We ran r²SCAN+D4 on LiGa(CN)4 (space group P-43m) and found that its average volume per atom is 20.5 A^3/atom.
When orthorhombic Li₂Al₂Si (space group No. 43) is calculated with r2SCAN, the magnetic moment per atom is 0.00 μ_B/atom.
We ran r2SCAN on Y2AgAu2 (space group I4/mmm) and found that its theoretical energy gap is 0.00 eV.
When trigonal LaGaTeO₆ (space group No. 149) is calculated with r2SCAN, the average volume per atom is 13.4 A^3/atom.
We ran r2SCAN on tetragonal PtAu₂Al₆ (space group No. 139) and found that its plasma frequency anisotropy ω_p,mid/ω_p,max along the principal axes is 1.
We ran r²SCAN+U on tetragonal KNiO₂ (space group No. 122) and found that its formation enthalpy is -1.20 eV per atom.
When tetragonal Pt₅TlAs (space group No. 123) is calculated with r²SCAN, for the best-conducting or the mean polarisation, the lowest plasmon energy ħω_p (highest-conductivity or averaged polarization) is 20.02 eV.
We ran r²SCAN+rVV10 on cinnabar (mercuric sulfide) and found that its lowest Γ-point optical vibrational wavenumber is 37 cm⁻¹ and its highest optical phonon frequency for q → 0 including the nonanalytic term is 358 cm⁻¹.